Calculated properties

Q: What does HSE06 give for NaLiB12C2 (space group #6) (remark: doubtful: it includes the strain energy of another functional's geometry)?
A: The energy of mixing from LiB6C and NaB6C in the Amm2 structure is 0.665 meV/atom.